First-principles data

Vac_Co^{0} in cobalt aluminate spinel (28-atom cell, chemical potentials of the pure elements) was studied in LDA, where its defect formation energy equals 1.93 eV.
Ag_Cu^{0} in Li4AgCuBi2 (R3m) (32-atom cell, chemical potentials of the pure elements) was studied in r²SCAN, where its defect formation energy equals -0.26 eV.